Calculated properties

[MACE-MPA-0 (machine-learned potential)] magnesium scandium selenide spinel, Se_i[0], 28-site supercell, all Δμ = 0 relative to the elemental phases: E_form = 0.99 eV
[r2SCAN+rVV10] ordered Mg0.25Cd0.5Zn0.25O in C2/m, (010) facet, d_slab = 6.3 Å: IP = 5.08 eV
[PET-OMat-S (machine-learned potential)] BiAg6Mg in P-6m2, V_Ag[0] (site 1 of 2), 24-site supercell, all Δμ = 0 relative to the elemental phases: E_form = 0.39 eV
[r2SCAN+D3(BJ)-ATM] Rb2ReCl6 in Fm-3m, neutral Re vacancy, 36-atom cell (remark: not the ground state): M_tot per cell = 5 Bohr magnetons, maximum local spin moment = 1.544 Bohr magnetons
[HSE06] AgLaSrSe3 in Cmcm, V_Se[0] (5-fold site), 36-site supercell, all Δμ = 0 relative to the elemental phases (remark: doubtful: it includes the strain energy of another functional's geometry): E_form = 3.44 eV
[AM05] Al9Mn3Si in P63/mmc, Ag_Mn, 1 in every 6 substituted: maximum local spin moment = 0.987 Bohr magnetons
[r2SCAN+D4] In4GaAl2As7 in R3m: theoretical maximum bandgap in the neighbourhood of the Fermi energy = 0.367 eV, theoretical energy of the lowest unoccupied state relative to the highest occupied state = 0.367 eV
[PBEsol] NaCaClBr2 in Cmcm: electron effective mass = 0.34 m_0
[r2SCAN+D3(BJ)-ATM] ilmenite-type ZnSiO3 in R-3, (11-20) surface, 7.1 Å film: IP = 7.26 eV
[r2SCAN] D019 Ti3In in P63/mmc, Si substituting for In, 1 in 6: lattice constant a = 5.848 Å, c lattice constant = 4.736 Å, ⟨d⟩ from the doped site to its 12 NNs = 2.833 Å, atomic volume change ΔΩ/Ω0 = -2.475 %
[optB88-vdW] AlCuTi in I4mm, Ag_Cu, 1 in every 9 substituted: electronic density of states near the Fermi level (within about 0.4 eV) = 0.697 states/eV per atom
[TASK] InCdCsP2 in C2/m, (100) facet, d_slab = 6.8 Å: IP = 3.27 eV